Calculated properties

The I1 stacking fault on (0001) in InN in P63mc (under 3% compressive strain along the plane's normal, counting the work against that constant stress) was studied in LDA on r2SCAN geometries (remark: not checked against measurements), where its fault energy equals 48.3 mJ/m².
Within LDA on r2SCAN geometries, the antiphase boundary on (110) in GaSb in F-43m (with 10×10²⁰ free electrons per cm³) (remark: not checked against measurements) is found to have a fault energy of 163 mJ/m².